DFT results

Formula & Symmetry & Case & Method & Remark & Result \\
\hline
wurtzite ZnO & - & Li–Li defect pair (Li_Zn–Li_Zn), charge -1, spin 1/2, about C1 symmetry, nucleus: Zn with 4 O at 1.94 to 1.99 Å, 1.99 Å from the atom with the most spin & HSE06 hybrid DFT & - & zinc-67 nuclear quadrupole coupling constant (NQCC) 11.6 MHz; η_EFG 0.18; Voronoi atomic spin population ρ 0.007 electrons; s-projected spin magnetization within the atom's PAW sphere -0.005 electrons; integrated p spin density inside the atomic PAW sphere -0.007 electrons; atomic d spin population ρd (PAW sphere) 0.019 electrons \\
tetragonal rutile SnO2 & - & Sn-site Zn, charge -1, spin 1/2, about Cs symmetry, nucleus: Zn with 6 O at 2.01 to 2.28 Å, part of the defect, 2.28 Å from the atom with the most spin & r2SCAN on HSE06 geometries & - & zinc-67 nuclear quadrupole coupling constant (NQCC) 9.58 MHz; Voronoi atomic spin population ρ -0.002 electrons \\
α-Al2O3 & R-3c & Zn–Zn defect pair (Zn_Al–Zn_Al), charge 0, spin 1, about Ci symmetry, nucleus: Zn with 6 O at 1.91 to 2.16 Å, part of the defect, 1.98 Å from the atom with the most spin, mean of 2 alike & PBEsol on HSE06 geometries & HSE06, which gave the structure, may spread the hole too far; the sign means little, as η is near 1 & zinc-67 nuclear quadrupole coupling constant (NQCC) -8.19 MHz \\